Within r2SCAN+rVV10, monoclinic C2H6Hg (space group P21/c) (remark: doubtful) is found to have an orientationally averaged effective hole mass (harmonic average) of 2.178 m_e.
Within TASK, orthorhombic MgPb3Se2Te2 (space group Cmm2) (remark: doubtful) is found to have an orientationally averaged effective hole mass (harmonic average) of 0.203 m_e.